Computed values

crystal & space group & theory & result \\
\hline
Ta4Nb2C5 & C2/m & DFT (r2SCAN) & RMS Fermi velocity vF,rms 4.63 10⁵ m/s; ωp (E ∥ a) 4.10 eV; b-axis plasma energy ħω_p 3.98 eV; c-axis plasma frequency 3.50 eV \\
K5Sr2O2 & P4/mmm & BEEF-vdW & magnetic moment per atom 0.00 μB per atom \\
Rb2GeBr6 (111) & Fm-3m & r2SCAN+rVV10 & E_vac − E_VBM 6.33 eV \\
CdSn2TeO8 & C2/m & DFT (r2SCAN) & density 6.78 g/cm3; cohesive energy 4.22 eV/atom \\